Formula & Space group & Case & Functional & Remark & Result \\
\hline
a single Cu adatom on Mo(110) with Bi in a quarter of its top layer & - & - & RPBE & not checked against measurements; the added element's arrangement is assumed & lowest hopping diffusion barrier 0.612 eV; surface exchange barrier 1.111 eV \\
(101) surface of α-cristobalite SiO$_{2}$ with a single-silanol density of 4.9 nm⁻² & - & etch step (*O)3TiF + H2O(g) → (*O)2TiF(OH)···*OH (H2O adding across the Ti-O back bond; Ti in place of the reacting Si atom), lateral cell size: 1.63 nm² & HSE06-D3(BJ)//r2SCAN+rVV10 & - & calculated electronic gap of the starting thin slab model, counting surface states 6.39 eV; highest occupied orbital energy of the initial slab on the absolute vacuum scale -9.16 eV; lowest unoccupied level of the slab relative to the vacuum level before reaction -2.77 eV; calculated electronic gap of the thin slab model at the TS geometry, counting surface states 5.79 eV; calculated thin-slab energy gap with the products still on the surface, taking surface states into account 5.90 eV \\
amorphous InGaZnO_x (In/Ga/Zn molar ratio 10/1/1) & - & Ga atom (bonded to 4 O at 1.81 to 1.87 Å), defect-free, melt-quenched sample 4 & r2SCAN with semicore states & such values missed their lab check; a learned potential made the glass & ⁷¹Ga quadrupole coupling C_Q (eQV_zz/h) 9.3 MHz \\
Si(001)(2×1)-H & - & loss peak (mostly the Ge-H stretch of GeH2 bonded to two Si) in the infrared difference spectrum (after less before, reacting groups only, field normal to the surface, 20 cm-1 line width) of the step H* + H* → H2(g) (with one atom from each of two neighbouring top atoms that aren't dimerised (GeH-H and GeH-H); each site atom also has an outer H), slab model with a cell area of 2.4 nm² & r2SCAN+rVV10 & the product may have lower forms & ν̃_harm 2128 cm⁻¹ \\
hexagonal zinc(II) oxide & P6$_{3}$mc, hexagonal & wurtzite, (0001)[1-100] shear, all other stress components relaxed & r2SCAN & - & energy increase ΔE relative to the unsheared crystal at 1.4% shear strain 0.3 meV per atom; energy increase ΔE relative to the unsheared crystal at 3.5% shear strain 1.8 meV per atom; energy increase ΔE relative to the unsheared crystal at 7% shear strain 6.9 meV per atom; energy increase ΔE relative to the unsheared crystal at 10.5% shear strain 15.3 meV per atom; energy increase ΔE relative to the unsheared crystal at 14% shear strain 26.8 meV per atom; energy increase ΔE relative to the unsheared crystal at 17.5% shear strain 41.1 meV per atom \\
diamond-cubic Ge & Fd-3m & interstitial W, with the pure elements as reservoirs & rev-vdW-DF2 with HSE06 band edges & an unsure finite-size correction; a lower state may be missing; not checked against measurements & energy of defect formation with the Fermi level at the gap centre 4.77 eV; most stable charge state with the Fermi level at midgap 0.00 e \\
hydroxyl-terminated α-Al$_{2}$O$_{3}$(0001), 15.3 bridging OH per nm² & - & reaction O-AlMe(OiPr)* + H2O → O-Al(OH)(OiPr)* + CH4 (co-reactant's ligand exchange; following O-H* + AlMe2(OiPr) → O-AlMe(OiPr)* + CH4; the grafted Al is bonded to one O and one OH of the surface), 1.37 nm² simulation cell & RPBE//r2SCAN+rVV10 & r2SCAN+rVV10 missed its lab check on barriers & barrier height referenced to the adsorbed state 0.80 eV; saddle-point energy relative to the separated reactants 0.57 eV; energy barrier of the reverse surface reaction, from adsorbed products 1.94 eV \\
one N atom replacing one O atom in amorphous In-Ga-Zn oxide (In:Ga:Zn atomic ratio 2:3:1) & - & E$_{F}$ at CBM, vs. ½N$_{2}$ and ½O$_{2}$, original O-site coordination: 1 Ga (1.83 Å) + 2 In (2.01, 2.33 Å) & r2SCAN & a learned potential made the glass; not checked against measurements, and a related check on crystals missed; one site in one model & ΔE$_{f}$ (charge +1) 5.59 eV; ΔE$_{f}$ (charge -1) 3.67 eV \\